DFT results

| crystal | symmetry | system | method | remark | result |
|---|---|---|---|---|---|
| near-interface Ge DB (three Ge back bonds) with extra F in SiO2/Ge(001) | - | 0.7 Å from interface 1 on the Ge side | r²SCAN | one site in one model; the site was built around H, so may be tight; a lower structure may be missing; not checked against measurements | binding energy (positive if bound) relative to interstitial F 7.1 Å into the Ge (Fermi level at the VBM of Ge) 1.73 eV; binding energy (positive if bound) relative to interstitial F 7.1 Å into the Ge (Fermi level at mid-gap of Ge) 1.47 eV; binding energy (positive if bound) relative to interstitial F 7.1 Å into the Ge (Fermi level at the CBM of Ge) 1.20 eV |
| gaseous TaOCl | - | name: chlorooxotantalum | ωB97M-V//ωB97X-D3(BJ) | not checked against measurements | anion vertical detachment energy 2.03 eV |
| reaction 5 CoSi(s) + Co(CO)4(g) → 3 Co2Si(s) + 2 SiO2(s) + 4 C(s) | - | - | optB88-vdW//rev-vdW-DF2 | this method missed its lab check, putting depositions too far uphill | electronic reaction energy -11.16 eV; reaction free energy with each gas at 1 bar (200 °C) -9.34 eV; reaction free energy with each gas at 1 bar (300 °C) -8.99 eV; reaction free energy with each gas at 1 bar (400 °C) -8.64 eV |
| B in place of one W atom 5.1 Å below the Si-terminated tetragonal WSi2(112) surface | - | B relaxes off the site | rev-vdW-DF2 | - | height of B above the clean surface's top atoms -5.32 Å; displacement of B from the lattice site 1.28 Å; distance from B to the nearest Si 2.00 Å; distance from B to the nearest W 2.25 Å; Bader charge of B -1.32 e; largest displacement of a host atom 0.26 Å |
| baddeleyite-type HfO2 | - | interstitial nitrogen atom (N_i), net spin moment: 1 μB for charge -2, 0 μB for charge -3 | DD-r2SCAN | one charge is never the lowest (negative U); the same atoms are lower as another defect; such values missed their lab check | emission width at 0 K (electron capture at charge -2) 0.46 eV |
| β-Si3N4(0001) with a mixed termination of 6.0 OH nm⁻² and 6.0 NH nm⁻² | - | etch step (*N)2(*NH)Si(OH) + HCl(g) → (*N)2(*NH)SiCl + H2O(g) (HCl replacing OH), A_cell = 1.50 nm² | HSE06-D3(BJ)//r2SCAN+rVV10 with a ωB97M-V cluster correction | not checked against measurements; the surface is metastable, as it has a lower form | adsorption energy before reaction (negative if bound) -0.30 eV; reaction energy (from the separated reactants to the separated products) 0.28 eV; reaction energy (from the separated reactants to the adsorbed products, before desorption) -0.14 eV; desorption energy of the gaseous product 0.42 eV |
| a-InGaZnO4 at a low density of 5.53 g/cm³ | - | Zn atom (bonded to 3 O; to 4 O without the defect; 3.23 Å from the defect) at an O vacancy holding one H (charge +1; as H on metal; the missing O was bonded to 2 In and 1 Ga; nearest metals In at 2.0 Å, In at 2.2 Å, Ga at 2.9 Å, Ga at 3.1 Å and Zn at 3.2 Å) | LAK on r2SCAN geometries | such values missed their lab check; a learned potential made the glass | quadrupole coupling C_Q of ⁶⁷Zn 49.8 MHz |
| gas-phase dissociative electron attachment e⁻ + SeEtF → SeF + C2H5⁻ | - | - | B2GP-PLYP-D3(BJ)//ωB97X-D3(BJ) | not checked against measurements | thermochemical threshold energy at 0 K 2.96 eV |
| the hcp Ru(0001) / W-terminated W5Si3-type W5Si3(110) junction | - | listed from the bottom up, matched at 16:3 surface cells, strained by up to 0.9%, each crystal's close-packed rows turned from the last one's by 9° | RPBE | the same calculation in r2SCAN missed its lab check; an idealized interface; a lower structure may exist | work of adhesion (between the lower Ru and the upper W5Si3) 4.66 J/m² |
| Al2CoY | No. 63 | axes a < c < b | r²SCAN | - | lattice constant a 4.004 Å; lattice constant b 10.137 Å; lattice constant c 6.957 Å |
| amorphous In-Ga oxide (In:Ga = 3:1) | - | In atom (bonded to 5 O and 1 H; to 5 O without the defect; 2.04 Å from the defect) at interstitial H (charge -1; as H on metal; nearest metals In at 1.9 Å, In at 2.0 Å, Ga at 2.8 Å, Ga at 3.2 Å and In at 3.4 Å) | LAK on r2SCAN geometries | such values missed their lab check, which had only other elements; a learned potential made the glass; usually not the lowest form at this charge | quadrupole coupling C_Q of ¹¹⁵In -163 MHz |
| B1 TaC | - | - | PBEsol + Boltzmann transport | the same calculation in r2SCAN missed its lab check; the phonons aren't converged; the mean free path is too short for Boltzmann transport to be reliable | phonon-limited resistivity at 295 K 15.3 μΩ cm; phonon-limited resistivity at 373 K 20.1 μΩ cm; phonon-limited resistivity at 673 K 37.5 μΩ cm |
| gaseous InMe3(NHMe2) | - | name: (dimethylamine)trimethylindium | binary-encounter-Bethe (BEB) theory on Hartree-Fock orbitals with an ωB97M-V threshold | not checked against measurements | peak total electron-impact ionization cross section 21.6 Å²; electron energy at the peak of the ionization cross section 74 eV |
| α-quartz SiO2 | P3221 | S on O's site next to a vacancy of O, net spin 1 μB at charge +1 and 0 μB at charge 0, in a metastable form at charge +1 | HISS | one charge is never the lowest (negative U); such values missed their lab check | relaxation energy (charge +1, from the geometry of charge 0) 1.11 eV; Huang Rhys factor (charge +1, from the geometry of charge 0) 22; effective phonon energy (charge +1, along the +1/0 configuration coordinate) 41 meV; relaxation energy (charge 0, from the geometry of charge +1) 1.16 eV; Huang Rhys factor (charge 0, from the geometry of charge +1) 21; effective phonon energy (charge 0, along the +1/0 configuration coordinate) 45 meV |
| reaction of F⁻ with the SiGe oxide cluster model Si(OH)3-OGe(OH)3 that breaks the Si–O bond in aqueous solution | - | plus 3 explicit H2O, etchant conc. 1 M, proceeding associatively | r2SCAN-D4/SMD//B3LYP-D4 | this method missed its lab check | Gibbs energy of the reactant complex relative to the separated reactants (25 °C) -10.7 kJ/mol; Gibbs energy of the first transition state relative to the separated reactants (Si-F forms, 25 °C) 25.5 kJ/mol; Gibbs energy of the intermediate relative to the separated reactants (adduct, 25 °C) 4.4 kJ/mol; Gibbs energy of the second transition state relative to the separated reactants (Si-O breaks, 25 °C) 39.0 kJ/mol; Gibbs energy of the product complex relative to the separated reactants (25 °C) 7.0 kJ/mol |
| D022 HfAl3 | - | D0_22 structure | GGA-PBEsol | not checked against measurements | product ρλ of resistivity and mean free path (constant mean free path, along a) 14.8 ×10⁻¹⁶ Ω m²; product ρλ of resistivity and mean free path (constant mean free path, along c) 16.0 ×10⁻¹⁶ Ω m²; product ρλ of resistivity and mean free path (constant mean free path, averaged over directions) 15.2 ×10⁻¹⁶ Ω m² |
| noncentrosymmetric orthorhombic Pca2₁ polymorph of Hf0.5Zr0.5O2 | - | (101) film, equibiaxial strain +1%, one SQS realization, cell contents Hf16Zr16O64 | r2SCAN+rVV10 | not checked against measurements | lattice constant a 5.253 Å; lattice constant b 5.090 Å; lattice constant c 5.067 Å |
| vacancy-compensated Sc-doped Pca2₁ Hf0.5Zr0.5O2, Sc on 6.25% of cation sites and vacancies on 1.56% of O sites | - | in-plane lattice fixed to the polar phase's (111) plane at +2% biaxial strain, most stable orientation of this phase, one Hf15Zr15Sc2O63 special quasirandom structure | r2SCAN+rVV10 | - | volume per cation site 34.25 Å³; mean in-plane stress (positive if tensile) 6.3 GPa |
| theta-Al2O3 | C2/m | F on O's site, charge 0, spin 1/2, on the O site with 3 Al at a mean 1.79 Å, about Cs symmetry, nucleus: Al with 6 O at 1.87 to 2.00 Å, 3.35 Å from the atom with the most spin, mean of 2 alike | HSE | this charge is never the stable one; the isotropic part lacks core polarization | principal ²⁷Al hyperfine value (smallest in size) 17.0 MHz; principal ²⁷Al hyperfine value (middle in size) 17.1 MHz; principal ²⁷Al hyperfine value (largest in size) 20.2 MHz |
| 1L-NbOBr2 in the NbOI2-type phase | - | εxx = εyy = +2%, non-polar configuration with a and b of the polar phase | GGA-PBEsol | not checked against measurements | energy relative to the polar form 118.23 meV per 8-atom cell |
| interstitial O2 in amorphous In-Zn-O (In:Zn = 1:2) | - | cavity-adjacent position occupied in the 0 charge state by spin-triplet O2, both O atoms uncoordinated by metal, εF at the CBM, chemical potential taken from O2 gas | HSE06 (relaxed in HSE06) | a learned potential made the glass; not checked against measurements, and a related check on crystals missed; without dispersion; one site in one model | formation energy (charge 0) 1.27 eV; formation energy (charge -1) 0.68 eV; formation energy (charge -2) -0.05 eV |
| amorphous mixed oxide of indium, gallium and zinc in the atomic proportions 1:2:1 | - | O atom (bonded to 1 In and 2 Ga at 1.85 to 2.10 Å) (the lower in coupling of 2 such), pristine, quenched model 2 | LAK on r2SCAN geometries | such values missed their lab check; a learned potential made the glass | quadrupole coupling C_Q of ¹⁷O 4.09 MHz |
| SiCl3F(ads) → SiCl2F(ads) + Cl(ads) on Si-terminated TaSi2(10-12) | - | - | rev-vdW-DF2 | not checked against measurements | reaction energy (each species adsorbed separately) -0.97 eV |
| the gas-phase reaction Sn(hfac)2 + H2O → Sn(OH)(hfac) + Hhfac | - | hfac: hexafluoroacetylacetonato | r2SCAN-D4//PBE0-D3(BJ) | not checked against measurements; the saddle lies below the separated products; the barrier from the reactants' complex may be much higher | activation enthalpy at 298 K (one step, from separated reactants) 33.2 kJ/mol |
| bimolecular oxidative-addition reaction between RuCl4(g) and H2(g) producing RuH2Cl4(g) | - | - | transition-state theory with Eckart tunneling on PW6B95-D3(BJ)//ωB97X-D3(BJ) | the same calculation in ωB97M-V missed its lab check on rates; a ground state's spin is unsure; spin-contaminated; part of the path wasn't followed, so the barrier may be higher; a far lower saddle may exist; may be far slower at low pressure | log10 of the rate constant in cm³ molecule⁻¹ s⁻¹ (100 °C, high-pressure limit) -27.1; log10 of the rate constant in cm³ molecule⁻¹ s⁻¹ (200 °C, high-pressure limit) -23.7; log10 of the rate constant in cm³ molecule⁻¹ s⁻¹ (300 °C, high-pressure limit) -21.5; log10 of the rate constant in cm³ molecule⁻¹ s⁻¹ (400 °C, high-pressure limit) -20.0 |
| SiO2/Si0.75Ge0.25(001) system with the in-plane lattice parameter fixed to that of Si | - | Si atom (bonded to 3 Si at 2.36 to 2.44 Å and 1 Ge at 2.66 Å; 2.2 Å from the defect's centre; 2.3 Å into the Si0.75Ge0.25 from the interface) at a Ge vacancy (charge 0; 0.5 Å into the Si0.75Ge0.25 from the interface) in a stack | HSE | one small model of the interface; the alloy is an ordered stand-in; atoms move off their sites | intrinsic-atomic-orbital (IAO) charge of Si (ground state) -0.07 e |
| bare (-111) surface of monoclinic HfO2 | - | top Hf atom (originally bonded to 6 O) carrying 3 acac (the surface has 3 H on its O atoms), 1.31 nm² slab cell | r2SCAN+rVV10 | a state may be metastable; crowded by its periodic images | Bader charge of the Hf atom 2.73 e; total Bader charge of the ligands -2.18 e; outward displacement of the Hf atom 1.83 Å; length of the Hf atom's shortest bond to the surface 1.94 Å; number of the Hf atom's remaining bonds to the surface 3 |
| a-La2O3 on a-SiO2 | - | mean line of the regular O atoms inside the amorphous SiO2 in a stack | PBEsol ΔSCF on HSE06 geometries | one small model of the interface; includes this model's interface dipole | core-level O 1s binding energy (from the valence band maximum of amorphous La2O3, calibrated to one measured line) 531.59 eV |
| α-GaN | - | interstitial nickel atom (Ni_i), net spin moment: 2 μB for charge +2, 1 μB for charge +1 | HISS | such values missed their lab check | vertical emission energy if radiative (electron capture at charge +2) 1.64 eV; vertical photoionization energy (electron release from charge +1) 3.59 eV; vertical emission energy if radiative (hole capture at charge +1) 0.47 eV; vertical photoionization energy (hole release from charge +2) 2.42 eV |
| phosphosilicate glass with one P to eight Si (modelled as Si32P4O74) | - | reaction Si-O + HBr → Si-Br + H-O of one molecule with one Si-O bond, at one 1.62 Å bond picked as typical, with the attacked Si bonded to 4 O, and the leaving O to 2 Si at an angle of 148° to the bond | PBE0-D3(BJ) on r2SCAN+rVV10 geometries | the same calculation in r2SCAN+rVV10 missed its lab check on reaction energies; the glass is a bond-switching model | reaction energy (from the free gas and the empty glass, negative if favourable) 1.22 eV |
| scission of the bond to H in gaseous CF3CH=CHCF3 yielding CF3CHCCF3 | - | parent molecule: (E)-1,1,1,4,4,4-hexafluoro-2-butene | B2GP-PLYP-D3(BJ)//ωB97X-D3(BJ) | not checked against measurements | bond dissociation energy at 0 K 4.87 eV |
| amorphous mixed oxide of indium, gallium and zinc in the atomic proportions 1:1:2 | - | O atom (bonded to 1 In, 1 Ga and 1 Zn at 1.82 to 2.16 Å), pristine, quenched model 1 | r²SCAN | such values missed their lab check; a learned potential made the glass; the sign means little, as η is near 1 | quadrupole coupling C_Q of ¹⁷O -4.53 MHz; field-gradient asymmetry η 0.98 |